AlGaRh2Ti2 in No. 187 was studied in r²SCAN, where its volume equals 14.6 Å³ per atom.

Within r2SCAN+D3(BJ), PtTiS2Te2 in No. 10 is found to have a density of states within about 0.2 eV of the Fermi level of 0.246 states/eV per atom.